Calculated properties

At the r2SCAN meta-GGA level, Y4ScIn5 [P4/mmm] shows a CIELAB lightness of 81, an a* of 1, a CIELAB b* (+ yellow, − blue) of -1 and a CIELAB chroma C* of 1.
At the r²SCAN shifted to the HSE06 gap level, MgSiO3 ilmenite shows a no(589 nm) of 1.71 and a refractive index along the c axis at 589 nm of 1.70. When MgSiO3 (enstatite) is measured, the refractive index is 1.66 (at 589 nm, single listed value). When MgSiO3 (phase not stated) is measured, the refractive index is 1.65 (at 589 nm).